First-principles data

According to PBE0@PBE, Sn2MgO4 [Imma] has a computed band gap of 2.17 eV.
At the DFT-r2SCAN level, Ga2InAsSb2 [I-4m2] (+1% uniaxial strain along [100], other dimensions held) shows a mean distance to the nearest neighbour of 2.624 Å, a shortest distance from In to its first shell of neighbours of 2.790 Å and a longest distance from In to its first shell of neighbours of 2.793 Å.
According to DFT-PBEsol, a sheet of InGaSe2 (remark: doubtful) has an electron affinity of 4.20 eV.
At the GW (G0W0@PBE) level, Ga2AlP3 [P3m1] shows a computed band gap of 2.21 eV.